Simulation summary

α-cristobalite SiO2(101) with 4.9 single silanols per nm², band of the bend of OH bonded to Si (mixed with the motion of the slab's own bonds; Si-O stretch of OH bonded to Si; 2 modes per cell) at the reacting site before the step O-HfCl3* + H2O → O-HfCl2(OH)* + HCl (earlier: HfCl4 binds at O-H and loses Cl as HCl), 1.6 nm² cell; r2SCAN+rVV10 (remark: such values missed their lab check in r2SCAN+rVV10; less sure, as it couples to atoms that were held); harmonic wavenumber of the band's lowest mode 858 cm-1; harmonic wavenumber of the band's highest mode 875 cm-1; harmonic wavenumber (as seen by a field normal to the surface) 874 cm-1; harmonic wavenumber (as seen by a field parallel to the surface) 861 cm-1
clean monoclinic HfO2(001) surface, Ti atom (bonded to 4 Cl, and to O of the surface) of intact adsorbed TiCl4, adsorbed at a surface density of 0.95 × 10¹⁴ per cm²; r2SCAN+rVV10 (remark: the surface is metastable, as it has a lower form; at best metastable, as a reacted form is lower); shortest bond length Ti-Cl 2.20 Å; longest bond length Ti-Cl 2.51 Å; bond length Ti-O (to the surface) 1.75 Å; height above the adsorbate-free surface's top heavy atom 1.5 Å